1. AgCuPS4 in No. 82, As_P defect, 1/5 substitution: DFT (r2SCAN) a-axis length 5.922 Å, length of lattice vector c 8.698 Å, ⟨dNN⟩ (dopant site, 4-fold coordination) 2.187 Å, relative variation of the volume per atom 0.751 %
2. (110)-oriented GaHf2Nb surface in No. 123, d_slab = 7.3 Å: hybrid DFT (HSE06) workfunction 4.5 eV
3. Ca2Pt3Sn in No. 166, Au_Pt defect, 1/12 substitution: optB88-vdW DOS within ~0.4 eV of EF 0.449 states/eV per atom
4. (100)-oriented InSe3Y4 surface in No. 139, d_slab = 11.6 Å: hybrid DFT (HSE06) (remark: doubtful) DOS within ~0.2 eV of EF 0.272 states/eV per atom
5. LaIrSiN in P4/nmm, Bi substituting for Ir, 1 in 8: HLE17 DOS within ~0.4 eV of EF 0.787 states/eV per atom
6. BaScAu in P4/nmm, (100) surface, 14.5 Å film: MACE-MPA-0 (machine-learned potential) surface energy γ 0.5 J/m^2
7. RbTlAu2I4 in I222, (001) surface, 4.3 Å film: hybrid DFT (HSE06) calculated Eg^dir 4.117 eV
8. AgCu7 in No. 139: DFT (PBEsol) formation energy per atom 0.0 eV/atom
9. (100)-oriented rutile-type O2Si surface, d_slab = 6.3 Å: HSE06@PBE valence band maximum below the vacuum level 10.1 eV; vs experiment: O2Si (amorphous): ionisation energy = 9.4 eV
10. (001)-oriented AsCoTe surface in No. 198, d_slab = 5.9 Å: GW (G0W0@r²SCAN) (remark: doubtful) calculated Eg^dir 0.936 eV
11. (10-10)-oriented CeLi3Sb2 surface in No. 164, d_slab = 15.7 Å: hybrid DFT (HSE06) calculated energy band gap 0.4 eV
12. C2HfSc3Sn2 in No. 156, neutral V_Sc defect (site 3 of 3), simulation box of 32 atoms: DFT (r2SCAN) DOS within ~0.4 eV of EF 0.352 states/eV per atom
13. beta-In2S3: AM05 (remark: doubtful: it includes the strain energy of another functional's geometry) formation energy per atom -0.5 eV/atom; vs experiment: formation enthalpy = -355.8 kJ/mol (298 K)
14. Cu5Ti in No. 216: DFT (r2SCAN) ν_VRH 0.311, longitudinal sound speed in the polycrystalline material 5.547 km s⁻¹, transverse elastic wave velocity in the polycrystal 2.905 km s⁻¹, Debye temperature derived from elastic moduli 417.0 K
15. (100)-oriented Cs2H4Pt surface in No. 136, d_slab = 15.2 Å: vdW-DF3-opt1 valence band maximum below the vacuum level 4.4 eV
16. Hf2ZrSnO8 in P-42m: DFT (r2SCAN) Debye temperature derived from elastic moduli 353.3 K